crystal, symmetry, system, method, result
B2 ruthenium aluminide, Pm-3m, +3% shear strain between [001] and [110], PET-MAD-S 1.6 (machine-learned potential), lowest zone-center optical phonon frequency (negative if imaginary) 300.3 1/cm
BeZnSe2, R-3m, -, SevenNet-l3i5 (machine-learned potential), lowest zone-center optical phonon frequency (negative if imaginary) -161.3 1/cm
K2SrTa2O7, I4/mmm, -, r2SCAN+D3(BJ), lowest zone-center optical phonon frequency (negative if imaginary) 68.51 1/cm; mean clamped-ion dielectric constant 3.849; n∞ (orientational average) 1.962; extraordinary minus ordinary refractive index -0.107
CsPbO6I, P312, on the lattice of CsGeO6I, SevenNet-0 (machine-learned potential), lowest zone-center optical phonon frequency (negative if imaginary) 28.85 1/cm
Mo3W5, Pmm2, -, PET-OMAD-S (machine-learned potential), lowest zone-center optical phonon frequency (negative if imaginary) 109.0 1/cm
NiZnSi, Imma, -, GGA-PBEsol, lowest zone-center optical phonon frequency (negative if imaginary) -166.3 1/cm
ordered Ge0.5Si1.5C3, Cm, at 5 GPa, r²SCAN, lowest zone-center optical phonon frequency (negative if imaginary) 159.3 1/cm
GeTa3C3Sn, Amm2, -, PET-OMat-S (machine-learned potential), lowest zone-center optical phonon frequency (negative if imaginary) 74.32 1/cm
PbHg3Te4, P-43m, -, PET-MAD-S 1.6 (machine-learned potential), lowest zone-center optical phonon frequency (negative if imaginary) 20.51 1/cm
AlSI, C2/m, -, rev-vdW-DF2, lowest zone-center optical phonon frequency (negative if imaginary) 30.74 1/cm; Tr(κL)/3 at 300 K 2.916 W/mK; average κL at 300 K (isotopically pure) 2.924 W/mK
ordered Mg0.125Cd0.5Hg0.375Se, P3m1, -, GGA-PBEsol, lowest zone-center optical phonon frequency (negative if imaginary) 14.14 1/cm; Tr(κL)/3 at 300 K 1.590 W/mK; basal-plane (⊥ c) lattice thermal conductivity at T = 300 K 1.797 W/mK; c-axis lattice thermal conductivity at 300 K 1.177 W/mK; average κL at 300 K (isotopically pure) 1.607 W/mK
hexagonal Ni3In, -, -0.8% uniaxial strain along [1-100], GGA-PBEsol, lowest zone-center optical phonon frequency (negative if imaginary) 87.09 1/cm
Zn3Pt6CoNi2, C2/m, on the lattice of Mg3Pt6CoNi2, GGA-PBEsol, lowest zone-center optical phonon frequency (negative if imaginary) 47.53 1/cm
Hf2SnS2Se4, P3m1, "+2% uniaxial strain along [11-20], other dimensions held", rVV10, lowest zone-center optical phonon frequency (negative if imaginary) 16.67 1/cm
CdPb5S2Se4, P1, -, r²SCAN, lowest zone-center optical phonon frequency (negative if imaginary) 36.70 1/cm
La2ZnPtO6, R-3, -, PET-OMat-S (machine-learned potential), lowest zone-center optical phonon frequency (negative if imaginary) 52.02 1/cm